Simulation summary

* amorphous In-Zn oxide (In:Zn = 1:5), Zn atom (bonded to 4 O; 3.23 Å from the defect) at an O vacancy holding one H (charge -1; as H on metal; the missing O was bonded to 4 Zn; nearest metals Zn at 1.8 Å, Zn at 1.9 Å, Zn at 2.4 Å, Zn at 2.6 Å and Zn at 3.2 Å): DFT-r2SCAN (remark: not checked against measurements; a learned potential made the glass; it may ionize in a larger cell; metals trap two of the electrons, and in HSE06 such forms are almost never as stable as charge +1; without the cell's charged background, about 0.2 eV higher per unit of positive charge; with the core hole its sign may differ) Zn 1s XPS binding energy shift (initial-state approximation) referenced to the mean of all Zn sites in the defect-free film 0.22 eV, defect-induced initial-state shift in the Zn 1s binding energy of the same atom 0.26 eV